* gas-phase abstraction Cu(P(CH3)3)Cp + Cl → Cu(P(CH2)(CH3)2)Cp + HCl: ωB97M-V//ωB97X-D3(BJ) Eckart transmission coefficient for the highest-energy transition state at 100 °C 1, Eckart transmission coefficient for the highest-energy transition state at 200 °C 1, Eckart transmission coefficient for the highest-energy transition state at 300 °C 1, Eckart transmission coefficient for the highest-energy transition state at 400 °C 1
* gas-phase reaction MoO2(acac)2 + SiH(NH2)3 → MoH(O)(OSi(NH2)3)(acac)2, second reactant: a molecular model of a hydride on nitride; surface modeled: silicon nitride; acac: acetylacetonate: ωB97M-V//ωB97X-D3(BJ) Eckart transmission coefficient for the highest-energy transition state at 100 °C 1, Eckart transmission coefficient for the highest-energy transition state at 200 °C 1, Eckart transmission coefficient for the highest-energy transition state at 300 °C 1, Eckart transmission coefficient for the highest-energy transition state at 400 °C 1
* gas-phase reaction Sn(CH3)4 + HBr → Sn(CH3)3Br + CH4: ωB97M-V//ωB97X-D3(BJ) Eckart transmission coefficient for the highest-energy transition state at 100 °C 2.2, Eckart transmission coefficient for the highest-energy transition state at 200 °C 1.6, Eckart transmission coefficient for the highest-energy transition state at 300 °C 1.4, Eckart transmission coefficient for the highest-energy transition state at 400 °C 1.3
* gas-phase ligand exchange Cu(P(CH3)3)(acac) + Zn(C2H5)2 → Cu(P(CH3)3)(C2H5) + Zn(C2H5)(acac), acac: acetylacetonate: ωB97M-V//ωB97X-D3(BJ) Eckart transmission coefficient for the highest-energy transition state at 100 °C 1, Eckart transmission coefficient for the highest-energy transition state at 200 °C 1, Eckart transmission coefficient for the highest-energy transition state at 300 °C 1, Eckart transmission coefficient for the highest-energy transition state at 400 °C 1
* gas-phase protolysis Ti(N(CH3)2)4 + CH3CH(CH3)OH → Ti(CH3CH(CH3)O)(N(CH3)2)3 + HN(CH3)2: ωB97M-V//ωB97X-D3(BJ) Eckart transmission coefficient for the highest-energy transition state at 100 °C 1, Eckart transmission coefficient for the highest-energy transition state at 200 °C 1, Eckart transmission coefficient for the highest-energy transition state at 300 °C 1, Eckart transmission coefficient for the highest-energy transition state at 400 °C 1
* the gas-phase ligand exchange PtF6 + SiH3N(CH3)2 → Pt(N(CH3)2)F5 + SiH3F: ωB97M-V//ωB97X-D3(BJ) Eckart transmission coefficient κ at 100 °C (highest TS, triplet pathway) 1, Eckart transmission coefficient κ at 200 °C (highest TS, triplet pathway) 1, Eckart transmission coefficient κ at 300 °C (highest TS, triplet pathway) 1, Eckart transmission coefficient κ at 400 °C (highest TS, triplet pathway) 1
* gas-phase protolysis Pt(MeCp)(CH3)2Cl + HCl → Pt(MeCp)(CH3)Cl2 + CH4: ωB97M-V//ωB97X-D3(BJ) Eckart transmission coefficient for the highest-energy transition state at 100 °C 1.2, Eckart transmission coefficient for the highest-energy transition state at 200 °C 1.1, Eckart transmission coefficient for the highest-energy transition state at 300 °C 1.1, Eckart transmission coefficient for the highest-energy transition state at 400 °C 1.1
* gas-phase reaction Mo(N(CH3)2)4 + Si(NH2)4 → Mo(NHSi(NH2)3)(N(CH3)2)3 + HN(CH3)2, second reactant: a molecular model of an amino group; surface modeled: silicon nitride: ωB97M-V//ωB97X-D3(BJ) (remark: another of the model's groups binds in the highest saddle, which may lie too low) Eckart transmission coefficient for the highest-energy transition state at 100 °C 2.2, Eckart transmission coefficient for the highest-energy transition state at 200 °C 1.6, Eckart transmission coefficient for the highest-energy transition state at 300 °C 1.4, Eckart transmission coefficient for the highest-energy transition state at 400 °C 1.3
* the gas-phase protolysis W(OH)2Cl4 + H2O → W(OH)3Cl3 + HCl: ωB97M-V//ωB97X-D3(BJ) Eckart transmission coefficient for the highest-energy transition state at 100 °C 1.3, Eckart transmission coefficient for the highest-energy transition state at 200 °C 1.2, Eckart transmission coefficient for the highest-energy transition state at 300 °C 1.1, Eckart transmission coefficient for the highest-energy transition state at 400 °C 1.1
* the gas-phase protolysis Ta(CH3)3Cl2 + CH3SH → Ta(CH3S)(CH3)2Cl2 + CH4: ωB97M-V//ωB97X-D3(BJ) Eckart transmission coefficient for the highest-energy transition state at 100 °C 2, Eckart transmission coefficient for the highest-energy transition state at 200 °C 1.5, Eckart transmission coefficient for the highest-energy transition state at 300 °C 1.3, Eckart transmission coefficient for the highest-energy transition state at 400 °C 1.2
* gas-phase reaction TaF5 + PH3 → Ta(PH2)F4 + HF: ωB97M-V//ωB97X-D3(BJ) Eckart transmission coefficient for the highest-energy transition state at 100 °C 1, Eckart transmission coefficient for the highest-energy transition state at 200 °C 1, Eckart transmission coefficient for the highest-energy transition state at 300 °C 1, Eckart transmission coefficient for the highest-energy transition state at 400 °C 1
* gas-phase insertion Pt(MeCp)(CH3)3 + SiHCl → Pt(SiHClCH3)(MeCp)(CH3)2: ωB97M-V//ωB97X-D3(BJ) Eckart transmission coefficient for the highest-energy transition state at 100 °C 1, Eckart transmission coefficient for the highest-energy transition state at 200 °C 1, Eckart transmission coefficient for the highest-energy transition state at 300 °C 1, Eckart transmission coefficient for the highest-energy transition state at 400 °C 1